Calculated properties

Calculations on the vacancy-H pair (V_O–H_i) in α-aluminium oxide (R-3c, no. 167) (charge +1, atom: Al with 5 O at 1.84 to 1.95 Å and 1 H at 1.91 Å, 1.9 Å from the defect) with r²SCAN ΔSCF (remark: such values missed their lab check, which had only other elements; the H fills the vacancy) yield a binding-energy shift of the Al 2p photoemission peak from its position in the defect-free material of 0.52 eV, an Al 2p initial-state CLS vs. defect-free bulk of 0.65 eV and a final-state contribution to the Al 2p core-level shift relative to the perfect crystal of -0.13 eV.
With HSE06-D3(BJ)//r²SCAN+rVV10, we obtain for the reaction Hf(hfac)2* + 2 F* → HfF2(hfac)2(g) at the added Hf atom (originally bonded to 6 F) on HfF4 (100) with one HfF4 unit added (surface unit cell of 1.52 nm²) (remark: not checked against measurements) a ΔE_des of the etch product of 2.40 eV.
Calculations on the reaction OH(surface) + 1/2 Cl2(g) → Cl(surface) + 1/2 O2(g) + 1/2 H2(g) on structurally rearranged OH-functionalized amorphous SiO2 surface following OH-to-Cl ligand exchange at 1.4 nm⁻² (surface unit cell of 1.45 nm²) with rev-vdW-DF2//r²SCAN+rVV10 (remark: not checked against measurements; one patch of a glass that a learned potential made) yield a mean reaction energy between zero coverage and this coverage of 1.74 eV.
With ωB97M-V//ωB97X-D3(BJ), we obtain for the gas-phase dissociation InMe2(OPh)⁻ → InMe2⁻ + OPh (remark: not checked against measurements) a ΔE_diss(0 K) of 2.56 eV.
With rev-vdW-DF2, we obtain for Rh(Me-amd)(CO)2 adsorbed on Rh(111) (Me-amd: N,N'-dimethylacetamidinate) (remark: this method missed its lab check on binding energies) a ΔG_ads (harmonic approximation, 200 °C, 10 Pa) of -1.97 eV, a ΔG_ads (harmonic approximation, 300 °C, 10 Pa) of -1.63 eV and a ΔG_ads (harmonic approximation, 400 °C, 10 Pa) of -1.30 eV.
Calculations on a Zn atom (bonded to 3 O; to 4 O without the defect; 2.08 Å from the defect) at an O vacancy holding one H (charge +1; as H on metal; the missing O was bonded to 1 Ga and 3 Zn; nearest metals Zn at 1.7 Å, Zn at 1.9 Å, Zn at 2.1 Å, Ga at 2.7 Å and In at 3.5 Å) in a-In–Ga–Zn–O with cation ratio In:Ga:Zn = 1:2:1 with HSE06 on r²SCAN geometries (remark: such values missed their lab check; a learned potential made the glass; the sign means little, as η is near 1) yield a nuclear quadrupole coupling constant C_Q of ⁶⁷Zn of -41.2 MHz.
With LAK on r²SCAN geometries, we obtain for an O atom (bonded to 2 Ga and 1 Zn; 2.81 Å from the defect) at interstitial H (charge -1; as H on metal; nearest metals Ga at 1.6 Å, Zn at 3.1 Å, Zn at 3.2 Å, Ga at 3.2 Å and Zn at 3.3 Å) in low-density a-InGaZnO4 model with ρ = 5.24 g·cm⁻³ (remark: such values missed their lab check; a learned potential made the glass; usually not the lowest form at this charge) a ¹⁷O quadrupolar coupling constant C_Q of 5.29 MHz.
Calculations on the gas-phase dissociative ionization e⁻ + PH2(NHMe) → PH(NHMe)⁺ + H + 2 e⁻ with ωB97M-V//ωB97X-D3(BJ) (remark: not checked against measurements) yield a thermodynamic threshold (T = 0 K) of 10.10 eV.
With transition-state theory on optB88-vdW//r²SCAN+rVV10, we obtain for trimethoxy(propyl)silane adsorbed on hydroxylated monoclinic ZrO2(-111), with 4.5 bridging OH per nm² (1.33 nm² cell) (remark: not checked against measurements; includes a rearrangement of the surface) an Arrhenius desorption activation energy of the intact molecule at 250 °C of 1.93 eV, a base-10 logarithm of the rate constant for desorption of the intact molecule in s⁻¹ at 150 °C of 0.6, a base-10 logarithm of the rate constant for desorption of the intact molecule in s⁻¹ at 250 °C of 5.0, a base-10 logarithm of the rate constant for desorption of the intact molecule in s⁻¹ at 350 °C of 8.0 and a base-10 logarithm of the rate constant for desorption of the intact molecule in s⁻¹ at 450 °C of 10.1.
Calculations on BH2Cl adsorbed on Mo(321) with rev-vdW-DF2 (remark: this method missed its lab check; some starts fell apart, so it may be short-lived) yield an energy of adsorption (negative = exothermic) of -2.67 eV and a formation energy taking BH3(g), HCl(g) and H2(g) as reference states of -3.62 eV.
Calculations on Ni migration by the vacancy mechanism in CoSi2 (Fm-3m) (on Co's site, paired with a vacancy of Co, rich limits set by the pure elements or spontaneous vacancies, ignoring other compounds) with RPBE on r²SCAN geometries (remark: the same calculation in r2SCAN missed its lab check; an upper bound; diffusion in real samples may be far faster) yield an Ea for diffusion, equilibrium cv, Co-rich of 4.46 eV and an Ea for diffusion, equilibrium cv, Si-rich of 3.22 eV.
Calculations on a surface Ru atom (bonded to 2 O and 9 Ru, and to Ti of the adsorbate; 1.3 Å below the adsorbate-free surface's top heavy atom) beside the adsorbed product of the step TiCl4 → TiCl3* + Cl* on Ru(0001)-p(2×2)-O (θ = 1/4, hcp sites) (surface concentration Γ = 0.99 nm⁻²) with PBEsol ΔSCF on r²SCAN+rVV10 geometries (remark: its lab check passed, but had no case like this; the product may have lower forms) yield a Ru 3d5/2 BE (vs. EF, one-point calibration to experiment) of 280.00 eV and a Ru 3d5/2 core-level shift with respect to the substrate line of 0.01 eV.
Calculations on a single Cu adatom on clean GaAs(110) with transition-state theory on HSE06//r²SCAN+rVV10 with r²SCAN+rVV10's prefactor (remark: the same calculation in r2SCAN+rVV10 missed its lab check on barriers; the adatom is metastable, as it's lower once it enters or rearranges the surface; only a scale, as the barrier is under 3 kT) yield a hopping rate per path in the easiest direction at 250 °C of 2.1e+11 s⁻¹ and a hopping rate per path in the easiest direction at 400 °C of 3.6e+11 s⁻¹.
Calculations on H–N bond scission of NH* to H* + N* over the Al termination of Al3Ti(110) with harmonic transition-state theory on rev-vdW-DF2 (remark: this method missed its lab check on barriers) yield a 200 °C forward rate constant, log10(k/s⁻¹) of 1.0, a 300 °C forward rate constant, log10(k/s⁻¹) of 3.2, a 400 °C forward rate constant, log10(k/s⁻¹) of 4.7 and a log10 kb (s⁻¹ per site, unit coverages) at 300 °C of 5.9.
Calculations on Ti on Si's site in beta-Si3N4 (P63/m) (charge -2, spin 1, about Cs symmetry, nucleus: N with 3 Si at 1.72 to 1.76 Å, 3.25 Å from the atom with the most spin) with DFT-HSE06 yield a nitrogen-14 hyperfine interaction tensor eigenvalue closest to zero of 4.22 MHz, a principal component of A(¹⁴N) with the second-largest magnitude of 4.28 MHz, a ¹⁴N hyperfine A-tensor eigenvalue with the largest absolute value of 5.35 MHz and a part of the ¹⁴N hyperfine constant a_iso due to core-electron spin polarization of -0.12 MHz.
Calculations on the Σ75 (7-51)[11-2] symmetric tilt grain boundary in diamond-cubic C with DFT-r2SCAN (remark: from thin grains and few k-points, so it can be tenths of an eV off; the cell has a built-in field) yield a highest occupied level relative to the bulk VBM of -0.17 eV and an energy of the lowest empty state relative to the bulk conduction-band edge of 0.13 eV.
Calculations on the gas-phase reaction CH3C(O)OH + SiH(OSiH3)3 → H2 + Si(OSiH3)3(OC(O)(CH3)) (second reactant: a molecular model of a hydride; surface modeled: silica) with ωB97X-D3(BJ) yield an entropy of reaction at 298 K and 1 bar of -61.5 J/(mol K) and a ΔZPVE from reactants to products of -19.4 kJ/mol.
With a collision-limit estimate on PBE0-D3(BJ), we obtain for the gas-phase reaction NbF5 → NbF4 + F (remark: not checked against measurements) an upper limit of log10 k∞ (k∞ in s⁻¹) at 200 °C of -37.7, an upper limit of log10 k∞ (k∞ in s⁻¹) at 300 °C of -28.0 and an upper limit of log10 k∞ (k∞ in s⁻¹) at 400 °C of -21.2.
With ωB97X-D3(BJ), we obtain for gaseous Cu(nacnac)(PH3) (name: (N,N'-dimethyl-2,4-pentanediiminato)(phosphine)copper) a centre-to-ligand Cu–N distance of 1.946 Å, a Cu–P distance of 2.158 Å, an angle subtended at Cu by two N atoms of 102 deg and an angle subtended at Cu by N and P of 129 deg.
Calculations on the reaction HfCp2Me2 → Hf(C5H5)2Me* + Me* (HfCp2Me2 = bis(cyclopentadienyl)dimethylhafnium) on clean Cu(111) surface (0.88 nm² surface unit cell) with optB88-vdW//r²SCAN+rVV10 (remark: not checked against measurements) yield a ΔEr for forming the adsorbed products from the non-interacting reactants of -0.58 eV.
Calculations on lone nickel atom on a free-standing one-layer 1H-MoS2 membrane with one missing S atom in the top face with rev-vdW-DF2 on r²SCAN+rVV10 geometries (remark: the same calculation in r2SCAN+rVV10 missed its lab check) yield a binding strength at the deepest site, measured from the isolated atom (positive if bound) of 4.40 eV, an energy at the top of the pass-through barrier, relative to the atom far from the sheet of -0.34 eV, an energy at the global minimum site vs. adatom on the pristine sheet of -0.97 eV and a transition-state energy for passing through the sheet, relative to an adatom on the pristine sheet of 3.08 eV.
With transition-state theory on r²SCAN-D4//PBE0-D3(BJ), we obtain for the gas-phase reaction Te(NEt2)2 + NH3 → Te(NH2)(NEt2) + HNEt2 (remark: not checked against measurements; the barrier from the reactants' complex may be much higher) a decadic logarithm of the rate per molecule (s⁻¹) at T = 200 °C with 100 Pa of the co-reactant of -4.2, a decadic logarithm of the rate per molecule (s⁻¹) at T = 300 °C with 100 Pa of the co-reactant of -3.1 and a decadic logarithm of the rate per molecule (s⁻¹) at T = 400 °C with 100 Pa of the co-reactant of -2.2.
Calculations on the gas-phase reaction CuCp(PMe3) → CuCp + PMe3 with ωB97M-V//PBE0-D3(BJ) (remark: this method missed its lab check; unsure, as CCSD(T) disagrees) yield a bond dissociation enthalpy at 298 K of 205.5 kJ/mol, a Gibbs free energy change of the reaction at 298 K and 1 bar of 156 kJ/mol, a Gibbs free energy change of the reaction at 500 K and 1 bar of 120 kJ/mol and a Gibbs free energy change of the reaction at 700 K and 1 bar of 84 kJ/mol.
With PBEsol on rescaled r²SCAN geometries, we obtain for the He interstitial (He_i) in titanium disilicide (TiSi2) (Fddd, no. 70) (in a 1 bar helium atmosphere, barring compound formation) (remark: not checked against measurements) a base-10 logarithm of the solid solubility of helium at 100 °C in atoms per matrix atom of -58.3, a base-10 logarithm of the solid solubility of helium at 400 °C in atoms per matrix atom of -35.0 and a base-10 logarithm of the solid solubility of helium at 800 °C in atoms per matrix atom of -24.2.
With DFT-HSE06, we obtain for LaNi2In (Pmma, no. 51) (relaxed using the r2SCAN functional, b the shortest axis and c the longest) a ⟨vF⟩ of 5.91 ×10⁵ m/s.
With DFT-HSE06, we obtain for P incorporated on the Ge sublattice (PGe) in α-quartz germanium oxide (P3121, no. 152) (lowest-energy configuration for each charge state) (remark: not checked against measurements) a formation enthalpy change ΔHf of the defect (q = +1, EF = E_VBM) at -1.5% hydrostatic volumetric strain of -41 meV, a formation enthalpy change ΔHf of the defect (q = +1, EF = E_VBM) at +1.5% hydrostatic volumetric strain of 42 meV, a ΔE_form (-2% biaxial strain, (001) plane, q = +1, EF at VBM) of -60 meV, a ΔE_form (+2% biaxial strain, (001) plane, q = +1, EF at VBM) of 88 meV, a change in defect formation energy at -1% strain under uniaxial stress along [100] for charge state +1, most favorable orientation, Fermi level at the VBM of -22 meV and a change in defect formation energy at +1% strain under uniaxial stress along [100] for charge state +1, most favorable orientation, Fermi level at the VBM of 2 meV.
With r²SCAN-D4//ωB97X-D3(BJ), we obtain for the gas-phase dissociative ionization e⁻ + PtO(OH) → Pt(OH)⁺ + O + 2 e⁻ (remark: not checked against measurements) a thermodynamic threshold (T = 0 K) of 14.15 eV.
Calculations on an O atom (bonded to 1 In and 3 Zn; 3.86 Å from the defect) at interstitial H (charge +1; as a hydroxyl; nearest metals Zn at 2.2 Å, Zn at 2.5 Å, In at 2.6 Å, In at 2.8 Å and In at 2.8 Å) in a-In–Ga–Zn–O with cation ratio In:Ga:Zn = 1:1:2 with DFT-r2SCAN (remark: such values missed their lab check; a learned potential made the glass) yield a ¹⁷O quadrupolar coupling constant C_Q of -2.65 MHz and an electric field gradient asymmetry parameter of 0.52.
With rev-vdW-DF2//r²SCAN+rVV10, we obtain for the reaction O-H* + Hf(OtBu)4 → O-Hf(OtBu)3* + tBuOH (Hf(OtBu)4 = tetrakis(tert-butoxo)hafnium) at a full inhibitor layer of ethanol (bound by EtOH + OH* → C2H5O* + H2O; 5.9 per nm²) on a-HfO2 (6.7 OH/nm²) (1.19 nm² surface unit cell) (remark: not checked against measurements; a lower path may exist; from a constrained structure, not a true saddle; one patch of a glass that a learned potential made) an apparent barrier (transition state vs. separated reactants) of 5.08 eV and a change in transition-state energy due to the inhibitor (inhibited − uninhibited, most favorable site on each) of 6.58 eV.
Calculations on hydrogen interstitial defect in amorphous In-Ga-Zn oxide of metal composition In:Ga:Zn = 1:3:2 with DFT-HSE06 (remark: a learned potential made the glass; not checked against measurements; in r2SCAN it would probably ionise first at some sites) yield a standard deviation of the minimum single-jump activation energy across sites (H hopping among metals, charge -1) of 0.34 eV.
With RPBE//rev-vdW-DF2, we obtain for AlH3(a) → AlH2(a) + H(a) on CoAl(110)-Al/Co (remark: this method puts whole depositions too far uphill) an energy of reaction with all species adsorbed separately of -0.16 eV.
With LAK + Boltzmann transport with a constant mean free path, we obtain for LuNi4P2 (P42/mnm, no. 136) (DFT-r2SCAN optimised crystal structure) (remark: not checked against measurements) an orbital MR (B ⊥ I, Bλ = 100 T nm, three-axis average) of 3.4 %, an orbital MR (B ⊥ I, Bλ = 1000 T nm, three-axis average) of 64 %, a longitudinal orbital MR ratio [ρ(B) − ρ(0)]/ρ(0) at Bℓ = 100 T nm, three-axis mean of 1.6 % and a longitudinal orbital MR ratio [ρ(B) − ρ(0)]/ρ(0) at Bℓ = 1000 T nm, three-axis mean of 23 %.